DFT results

According to r2SCAN, the interface between Pd₂Si and AlP(110) has an interface energy of 1.14 J/m². According to r2SCAN+rVV10, orthorhombic NiSb₂(110)/orthorhombic Ag₂BaSnSe₄(100) (remark: this method failed a lab check: work of separation) has a work of separation of 0.74 J/m². According to r2SCAN+rVV10, the interface between Mo(110) and ZnF₂(110) (rutile structure) (remark: this method failed a lab check: a work of adhesion's change between two substrates) has a work of separation of 1.17 J/m², a work of adhesion (at most twice the metal's surface energy) of 1.17 J/m² and a contact angle of 131 degrees. At the r2SCAN+rVV10 level, SiO₂(001) (P4₁2₁2)/orthorhombic K₂S₃(010) shows a work of separation of 0.66 J/m², a shortest distance across of 2.15 Å and an interface dipole of 0.19 eV. At the r2SCAN+rVV10 with HSE06 band edges level, a film of cubic Pd₁₃Te₃(110) on tetragonal InGaSb₂(100) [zincblende (110)] (remark: this method failed a lab check: a barrier's change between two metals on one substrate) shows an electron barrier of -0.13 eV and a hole barrier of 0.25 eV. According to r2SCAN, the a-Ta₀.₉Nb₀.₁O₂.₁₄N₀.₂₄/1L-WSe₂ insulator-semiconductor interface (remark: a learned potential made the glass; this method failed its lab check) has an insulator density of 6.712 g/cm³ and an insulator's optical permittivity of 4.396. According to r2SCAN, the a-Al₂O₃/Be₃Y interface (remark: a learned potential made the glass; this method failed a lab check: effective work function on HfO₂) has an effective work function of 3.531 eV. At the r2SCAN+rVV10 with HSE06 band edges level, orthorhombic Ba₂ZnAs₂(010) on top of tetragonal YVO₄(100) shows a valence offset (film less substrate) of 3.93 eV and a conduction offset (film less substrate) of 0.59 eV. According to HSE06, F (interstitial) at the boundary between the GeO₂ layer and the underlying Ge(111) (areal density 1.79 × 10¹⁴ cm⁻²) (remark: another sort of site lies lower; a nearly equal site gives another shift; energies inside the insulator are largely the cost of charging the slab; an idealized interface; this method failed its lab check) has an energy relative to the main interface site (as an interstitial, in the interior of Ge) of 0.80 eV, an energy relative to the main interface site (as an interstitial, in the interface) of -0.03 eV and an energy relative to the main interface site (in place of O, in the interface) of -0.48 eV. According to r2SCAN, the interface between V₃Si and ZnO(0001) has an interface energy of -2.27 J/m². According to r2SCAN with HSE06 band edges, the interface between Au₃Cu and InAlP₂(001) (remark: this method failed its lab check) has an electron barrier of 1.23 eV and a hole barrier of 1.00 eV. At the r2SCAN+rVV10 with HSE06 band edges level, a film of hexagonal Hf(101̄0) on cubic Sr₃BiN(110) (remark: this method failed a lab check: a barrier's change between two metals on one substrate) shows an electron barrier of 0.66 eV.